With RPBE//r²SCAN+rVV10, we obtain for the etch step *In + *PH2 + HBr(g) → *In-Br + PH3(g) (HBr turning PH2 into PH3; once the site has reacted with 2 HBr) on bare InP(110) (1.47 nm² cell) (remark: not checked against measurements; other bonds change too; the reference surface relaxed to a lower form) an E_rxn at the best site found, isolated reactants to isolated products of -0.93 eV.

Calculations on cyclo[C(CH₂)CHCHCHCH]* → cyclo[C(CH₂)CCHCHCH]* + H* on the Si-terminated ZrSi₂(021) surface (axes c < a < b) with optB88-vdW//rev-vdW-DF2 (remark: not checked against measurements) yield a ΔE_r (each adsorbed species calculated separately) of -0.47 eV.

Calculations on the reaction CHCCC* → CCCC* + H* on Sc/Si-terminated ScSi(010) (axes c < a < b) with rev-vdW-DF2 (remark: not checked against measurements) yield a ΔE_r (each adsorbed species calculated separately) of 0.10 eV.

Calculations on the reaction O-BMe2* + O3 → O-BMe(OOOMe)* (oxidant's insertion; following O-H* + BMe3 → O-BMe2* + CH4; the grafted B is bonded to one O of the surface) on SiO₂(101) surface (α-cristobalite) bearing 4.9 OH/nm² as single silanols (1.63 nm² slab cell) with r²SCAN+rVV10 (remark: not checked against measurements; other bonds change too) yield a reaction energy relative to the separated reactants of -3.30 eV.

Calculations on the reaction Hf(CH3)2Cp2* + H* → Hf(CH3)2(Cp)* + CpH* on Si-terminated HfSi(210) (axes b < c < a) with rev-vdW-DF2 (remark: this method puts whole depositions too far uphill) yield a ΔE_r (each adsorbed species calculated separately) of -0.58 eV.

Calculations on CH₃CH₂CH₂(ads) → CH₃CH₂CH(ads) + H(ads) on Si-terminated Mo₅Si₃(110) with optB88-vdW//rev-vdW-DF2 (remark: not checked against measurements) yield a ΔE_r (each adsorbed species calculated separately) of -0.09 eV.

Calculations on the surface reaction HCHO* → HCO* + H* on the (111) face of rhodium at an initial methylcyclopentadienyl (MeCp) coverage of 1.9 nm⁻² (simulation cell of 1.57 nm² in the surface plane) with rev-vdW-DF2 (remark: not checked against measurements) yield a ΔE_r (each adsorbed species calculated separately) of -0.57 eV.

With r²SCAN+rVV10//rev-vdW-DF2, we obtain for the RuCl₄* + H* → RuCl₃* + HCl* step on the (110) surface of RuAl with mixed Al/Ru termination (remark: this method puts whole depositions too far uphill; the slab's lower magnetic state isn't used) a ΔE_r (each adsorbed species calculated separately) of 2.15 eV.

With r²SCAN on r²SCAN+rVV10 geometries, we obtain for the reaction Si-N + HCl → Si-Cl + H-N of one molecule with one Si-N bond in amorphous silicon nitride with excess silicon and 13 at.% incorporated H (SiN:H, simulated as Si₅₂N₅₆H₁₆) (at one reaction site screened for a low transition-state energy, with a 1.76 Å bond, first shell of attacked Si: 3 N and 1 Si, of leaving N: 3 Si at 106° and 117° from that bond) (remark: the same calculation in r2SCAN+rVV10 missed its lab check on reaction energies; the glass is a bond-switching model; the attacked bond doesn't fully break) a ΔE_rxn (vs. free molecule + empty glass, negative = favourable) of -0.05 eV.

With r²SCAN+rVV10, we obtain for the etch step Cl(g) → Cl (on its neighbour Si), with none of the surface's bonds parted (the first reaction of Cl• near the C-Si back bond of (*Si)2(*SiCl)CCl; C in place of the reacting Si atom) on Si(100)-(2×1), with one Cl on each dimer atom (1.18 nm² cell) (remark: not checked against measurements; a structure isn't fully relaxed; its electronic state is in doubt; without the halogen atom's spin-orbit coupling) a reaction energy from the separated reactants to the product of -1.52 eV.

Calculations on adsorbed H₂O → adsorbed OH + adsorbed H on Ru(0001) bearing 1.9 adsorbed chd per nm² (1.59 nm² cell, chd: 1,3-cyclohexadiene) with optB88-vdW//rev-vdW-DF2 (remark: not checked against measurements) yield a ΔE_r (each adsorbed species calculated separately) of -0.58 eV.

Calculations on the reaction Ga-O + NH3 → Ga-NH2 + H-O of one molecule with one Ga-O bond in InGaZnO₄ glass (reaction at Ga in 4-fold O coordination, cleaving a representative 1.84 Å bond to O that is linked to 2 Ga and 1 Zn at 118° and 122° to the cleaved bond) with r²SCAN+rVV10 (remark: this method missed its lab check on reaction energies; a learned potential made the glass; other bonds change too; the search is unsure in glasses with a metal; the attacked bond doesn't fully break) yield a ΔE_rxn (vs. free molecule + empty glass, negative = favourable) of 2.00 eV.

With HSE06-D3(BJ)//r²SCAN+rVV10, we obtain for the reaction N-SiHCl2* + NH2 → N-SiCl2(NH2)* + H (ligand's substitution by a radical; following N-H* + SiHCl3 → N-SiHCl2* + HCl; the grafted Si is bonded to one NH of the surface) on β-Si3N4(0001) with 6.0 NH2 and 6.0 NH per nm² (1.50 nm² cell) (remark: not checked against measurements) a reaction energy after desorption of the gaseous product, relative to the separated reactants of -0.87 eV.

Calculations on bond cleavage in SiH₄* to yield SiH₃* and H* on Mo(321) with an acetylacetonate adlayer of 1.8 ligands nm⁻² (1.67 nm² cell, acac: acetylacetonate) with optB88-vdW//rev-vdW-DF2 (remark: not checked against measurements; an adsorbed state may be short-lived; it may split as it lands; the layer has a lower arrangement that the search missed) yield a ΔE_r (each adsorbed species calculated separately) of -1.65 eV.

With RPBE//rev-vdW-DF2, we obtain for CH₃CHCHC(CH₃)O(a) → CH₃CCHC(CH₃)O(a) + H(a) on CoSi₂(110)-Co/Si (remark: not checked against measurements) a ΔE_r (each adsorbed species calculated separately) of 0.23 eV.

With optB88-vdW//rev-vdW-DF2, we obtain for the reaction COH* → OH* + C* on Al-terminated D023-ZrAl3(110) (remark: not checked against measurements) a ΔE_r (each adsorbed species calculated separately) of -2.12 eV.